Computed values

[optB88-vdW] BaZrIr intermetallic (No. 129), (100) surface plane, 9.3 Å film: average DOS within approximately ±0.2 eV of the Fermi level = 1.149 states/eV per atom
[vdW-DF-C09] strontium indium phosphide SrInP (No. 129): average DOS within approximately ±0.2 eV of the Fermi level = 0.244 states/eV per atom
[OFR2] AuCu4 intermetallic (No. 139): average DOS within approximately ±0.2 eV of the Fermi level = 0.301 states/eV per atom
[PBEsol] barium ruthenium germanide BaRu2Ge2 (No. 70), (010) surface plane, 7.9 Å film: average DOS within approximately ±0.2 eV of the Fermi level = 0.774 states/eV per atom
[MVS] silver gold sulfide AgAuS2 (No. 12), (010) surface plane, 7.2 Å film: average DOS within approximately ±0.2 eV of the Fermi level = 0.495 states/eV per atom
[r2SCAN+rVV10] Pt2PdNi4 intermetallic (No. 160), (11-20) surface plane, 4.0 Å film: average DOS within approximately ±0.2 eV of the Fermi level = 0.804 states/eV per atom, spin polarization around the Fermi energy = -58.65 %, max. atomic spin moment ms = 1.220 μB
[PBEsol] chromium tantalum carbide CrTaC2 (No. 123), (110) surface plane, 6.5 Å film: average DOS within approximately ±0.2 eV of the Fermi level = 0.728 states/eV per atom, spin polarization around the Fermi energy = 46.36 %, max. atomic spin moment ms = 1.767 μB
[HSE06] YZnSn2 intermetallic (No. 129), (100) surface plane, 8.6 Å film: average DOS within approximately ±0.2 eV of the Fermi level = 0.328 states/eV per atom
[HSE06] tantalum germanide TaGe (No. 198), (001) surface plane, 5.1 Å film: average DOS within approximately ±0.2 eV of the Fermi level = 0.416 states/eV per atom
[PBEsol] TiMoC (I41md): average DOS within approximately ±0.2 eV of the Fermi level = 0.709 states/eV per atom, arithmetic mean of the Voigt and Reuss shear moduli = 83.21 GPa, E_Hill = 220.5 GPa, C11 = 458.3 GPa, C12 = 142.4 GPa, C13 = 112.7 GPa
[PBEsol] lanthanum niobium manganese germanide LaNbMnGe2 (No. 119), (100) surface plane, 8.1 Å film: average DOS within approximately ±0.2 eV of the Fermi level = 0.784 states/eV per atom, spin polarization around the Fermi energy = 10.17 %, max. atomic spin moment ms = 3.122 μB
[r²SCAN] titanium telluride Ti3Te4, slab model of the (110) surface, about 7 Å thick: average DOS within approximately ±0.2 eV of the Fermi level = 0.802 states/eV per atom
[HSEsol] Nb5Al intermetallic (No. 65), (010) surface plane, 20.4 Å film: average DOS within approximately ±0.2 eV of the Fermi level = 0.767 states/eV per atom
[AM05] HfZr2TiN4 (C2/m), (010) surface, 7.9 Å film: average DOS within approximately ±0.2 eV of the Fermi level = 0.461 states/eV per atom
[r2SCAN+SOC] HfAuIn intermetallic (No. 139), (110) surface plane, 9.5 Å film: average DOS within approximately ±0.2 eV of the Fermi level = 0.454 states/eV per atom
[HSE06] InTeS2 (R-3m), (10-10) surface, 4.4 Å film (remark: doubtful): average DOS within approximately ±0.2 eV of the Fermi level = 0.232 states/eV per atom
[HSE06] gold tin antimonide AuSn5Sb4 (No. 139), (100) surface plane, 8.5 Å film (remark: doubtful): average DOS within approximately ±0.2 eV of the Fermi level = 0.337 states/eV per atom
[PBEsol] Ru5Co2 intermetallic (No. 166), (11-20) surface plane, 4.0 Å film: average DOS within approximately ±0.2 eV of the Fermi level = 1.465 states/eV per atom, spin polarization around the Fermi energy = -18.18 %, max. atomic spin moment ms = 1.810 μB
[PBEsol] NbW2Mo intermetallic, slab model of the (010) surface, about 9 Å thick (on the ordered crystal's own axes), with Co for the outermost Mo (remark: doubtful): average DOS within approximately ±0.2 eV of the Fermi level = 1.057 states/eV per atom
[BEEF-vdW] titanium oxide Ti6O (No. 65), (010) surface plane, 8.1 Å film: average DOS within approximately ±0.2 eV of the Fermi level = 1.396 states/eV per atom
[HSE06] CoAuSn4 intermetallic, slab model of the (10-10) surface, about 8 Å thick ({211} on the underlying cubic axes), with Bi for the outermost Sn (remark: doubtful: a label or description may not fit the structure that was computed): average DOS within approximately ±0.2 eV of the Fermi level = 0.358 states/eV per atom
[r²SCAN] magnesium tin antimonide MgSn2Sb2 (No. 36) (remark: doubtful): average DOS within approximately ±0.2 eV of the Fermi level = 0.153 states/eV per atom
[PBEsol] YScPd2 intermetallic (No. 123), (110) surface plane, 7.1 Å film (remark: doubtful): average DOS within approximately ±0.2 eV of the Fermi level = 0.588 states/eV per atom
[r²SCAN] CaZnIn4 intermetallic (No. 63), (110) surface plane, 13.0 Å film (remark: doubtful): average DOS within approximately ±0.2 eV of the Fermi level = 0.368 states/eV per atom